First-principles data

Nb2TiVS5O3 (space group #8) was studied in r2SCAN, where its density equals 3.974 g/cm³, its mean distance to the nearest neighbour equals 2.066 Å, its lattice constant a equals 7.367 Å, its lattice constant b equals 8.338 Å, its lattice constant c equals 6.717 Å and its β of the conventional cell equals 93.32 °.

The (100) surface plane of YMn2B2 (space group #139) (thickness t = 5.1 Å) was studied in r2SCAN (remark: doubtful), where its work function equals 4.12 eV.

The (010) surface plane of Cs2PdBi2 (space group #63) (thickness t = 22.7 Å) was studied in r2SCAN, where its surface energy equals 0.15 J/m².

Within PET-OMat-S (machine-learned potential), SnGe3 (space group #25) is found to have a volume of 27.0 Å³ per atom.